Q: What does r2SCAN meta-GGA give for Pd4Te [Fdd2]?
A: The density is 11.09 g cm⁻³, the decomposition energy (negative if stable) is 49 meV atom⁻¹, the E_coh is 3.92 eV/atom and the density of states at the Fermi energy is 0.65 per eV per atom.
When Pd4Te (primitive cubic) is measured, the density is 11.4 g/cm³ (pycnometry).

Q: What does r2SCAN meta-GGA give for Ti₂Nb₃Fe₁₀Sn₅ [No. 139]?
A: The density is 8.61 g cm⁻³, the decomposition energy (negative if stable) is 59 meV atom⁻¹, the E_coh is 4.65 eV/atom and the density of states at the Fermi energy is 0.54 per eV per atom.

Task: estimate the r2SCAN meta-GGA result for HfZr₂N₄ [No. 62].
Answer: density 8.05 g cm⁻³, decomposition energy (negative if stable) -7 meV atom⁻¹ and E_coh 7.11 eV/atom

Task: estimate the r2SCAN meta-GGA result for BaMgS₂ [No. 62].
Answer: density 3.73 g cm⁻³, decomposition energy (negative if stable) 27 meV atom⁻¹ and E_coh 4.44 eV/atom

Q: What does r2SCAN meta-GGA give for BaAl₂O₃(TeO₃) [No. 31]?
A: The density is 3.30 g cm⁻³, the decomposition energy (negative if stable) is 124 meV atom⁻¹ and the E_coh is 5.44 eV/atom.

Task: estimate the r2SCAN+rVV10 result for manganese diselenide (MnSe₂) [No. 58].
Answer: density 5.37 g cm⁻³, decomposition energy (negative if stable) 80 meV atom⁻¹ and E_coh 3.55 eV/atom

Q: What does r2SCAN+rVV10 give for GaAl2MoTe6 [P1]?
A: The density is 5.37 g cm⁻³, the decomposition energy (negative if stable) is 50 meV atom⁻¹, the E_coh is 3.54 eV/atom and the density of states at the Fermi energy is 0.03 per eV per atom.

Q: What does r2SCAN+rVV10 give for Pt₃P₇ [No. 7]?
A: The density is 8.24 g cm⁻³, the decomposition energy (negative if stable) is 20 meV atom⁻¹ and the E_coh is 5.02 eV/atom.

Q: What does r2SCAN meta-GGA give for AlGe₃N₅ [No. 33]?
A: The density is 4.78 g cm⁻³ and the E_coh is 4.73 eV/atom.

Task: estimate the DFT (PBEsol) result for V₂IrB [No. 63].
Answer: density 11.22 g cm⁻³, decomposition energy (negative if stable) 209 meV atom⁻¹ and density of states at the Fermi energy 0.43 per eV per atom

Task: estimate the r2SCAN+rVV10 result for In₂SnTe [No. 160].
Answer: density 5.48 g cm⁻³, decomposition energy (negative if stable) 62 meV atom⁻¹, E_coh 2.97 eV/atom and density of states at the Fermi energy 0.12 per eV per atom

Task: estimate the r2SCAN meta-GGA result for Zr₃MoN₆ [No. 62].
Answer: density 5.51 g cm⁻³, decomposition energy (negative if stable) 63 meV atom⁻¹ and E_coh 6.48 eV/atom

Q: What does r2SCAN+U give for VMoF₇ [No. 74]?
A: The density is 3.33 g cm⁻³ and the decomposition energy (negative if stable) is 38 meV atom⁻¹.

Task: estimate the r2SCAN+U result for Li₂Fe₃O₅ [No. 52].
Answer: density 3.89 g cm⁻³ and decomposition energy (negative if stable) 35 meV atom⁻¹

Task: estimate the r2SCAN meta-GGA result for Mn₄Ir₂AlB₂ [No. 65].
Answer: density 10.41 g cm⁻³, decomposition energy (negative if stable) 81 meV atom⁻¹, E_coh 5.29 eV/atom and density of states at the Fermi energy 0.32 per eV per atom

Task: estimate the r2SCAN meta-GGA result for Sr₄ScHO₅ [No. 166].
Answer: density 4.45 g cm⁻³ and E_coh 5.32 eV/atom